[r2SCAN meta-GGA] Ti3WC4 in I4/mmm: volume = 10.1 Å³/atom
[r2SCAN meta-GGA] Cr3B2 in P4/mbm: net magnetic moment = 0.00 μB/atom
[r2SCAN+rVV10] (0001)-oriented NaYSe2 surface in R-3m: surface energy = 0.60 J/m2
[r2SCAN meta-GGA] Mg4HfN4 in Cmcm: shear modulus = 68 GPa, Young's modulus = 174 GPa
[DFT (PBEsol)] TaNiGe in Pnma: bulk modulus = 221 GPa
[DFT (PBEsol)] CuTa2Te4 in P21/m, face: (0 0 1): surface energy of the lowest termination of (001) = 0.17 J/m², work function of the lowest termination of (001) = 4.96 eV
[r2SCAN meta-GGA] ordered Ga0.25Al0.75As in I-43m: bulk modulus = 75 GPa
[r2SCAN+rVV10] NaBa3In in Cmcm: formation energy = -0.24 eV/atom